At the transition-state theory on optB88-vdW//r2SCAN+rVV10 (no better than guessing on published processes) level, the initial uptake of ZrCl4 after the inhibitor butanethiol (100 Pa; a full layer wherever it stays) on bare TiN(100) against amorphous SiO₂ terminated by 4.1 OH per nm² (precursor partial pressure 10 Pa) (remark: r2SCAN+rVV10 missed its lab check on sticking probabilities; first steps on ideal surfaces, not a film's selectivity; one patch of a glass that a learned potential made; the limits are for a further step that takes 1 s or no time; the slab has a lower form; this approach missed its lab check on selectivity; uptake on TiN(100) is rough) shows a lower-bound log₁₀ uptake-rate ratio, TiN(100)/SiO₂, at 150 °C of -36.5, a lower-bound log₁₀ uptake-rate ratio, TiN(100)/SiO₂, at 250 °C of -30.3, a lower-bound log₁₀ uptake-rate ratio, TiN(100)/SiO₂, at 350 °C of -25.9, an upper end of the estimated range of log10 of the TiN(100)-to-SiO₂ uptake rate ratio at 150 °C of -34.3, an upper end of the estimated range of log10 of the TiN(100)-to-SiO₂ uptake rate ratio at 250 °C of -28.5 and an upper end of the estimated range of log10 of the TiN(100)-to-SiO₂ uptake rate ratio at 350 °C of -24.5.